Simulation summary

Calculations on Sn3Au2Sc3 in P-62m with GGA-PBEsol yield a calculated bandgap energy of 0.00 eV. With rVV10, we obtain for Ba4Cl3FAt4 in I-42m a mean atomic volume of 35.6 Å³/atom. With GGA-PBEsol, we obtain for ordered Ag2ZnSiSe2.5S1.5 in P1 a crystal density of 5.191 g/cm3, an average nearest-neighbour interatomic distance of 2.297 Å, a cell length a of 6.537 Å, a b-axis length of 6.744 Å, a lattice constant c of 8.049 Å and a mean S–neighbor distance (4 nearest neighbors) of 2.362 Å. With GGA-PBEsol, we obtain for MoNiMn2O6 in R3 (remark: doubtful) a degree of spin polarisation around E_F of 2.16 %. Calculations on SnGaZn4Sr2Ge2 in Amm2 with OFR2 yield a mean atomic volume of 20.7 Å³/atom. With PET-MAD-S 1.6 (machine-learned potential), we obtain for Nb5TaC3 in R3 a Hill shear modulus of 68.48 GPa, a Young's modulus E in the Hill approximation of 185.3 GPa, an elastic stiffness constant C11 of 360.0 GPa, an elastic stiffness constant C12 of 122.4 GPa, an elastic stiffness constant C13 of 141.1 GPa and an elastic stiffness constant C33 of 359.7 GPa. Calculations on IrTi4 in I4/m with r²SCAN yield a ΔH_f of -0.48 eV per atom. With r²SCAN, we obtain for TlCs2Cl3 in Immm (+1.5% biaxial strain in the (001) plane, other dimensions held) a strain energy per atom of 1.933 meV per atom and an average in-plane stress (tensile positive) of 0.504 GPa. With MACE-MPA-0 (machine-learned potential), we obtain for ordered Mg0.8Hg0.2Te in R3m a mean atomic volume of 35.0 Å³/atom. With PET-OMat-S (machine-learned potential), we obtain for PtRb2Se2 in Immm (+2.4% biaxial strain in the (100) plane) a lowest optical phonon frequency at Γ (imaginary shown as negative) of 40.19 cm⁻¹. With rVV10, we obtain for ThNa2BrCl5 in Cm a ΔH_f of -2.17 eV per atom. Calculations on Cu2ScAlCl8 in C2 with PET-OMat-S (machine-learned potential) yield a mean atomic volume of 28.4 Å³/atom.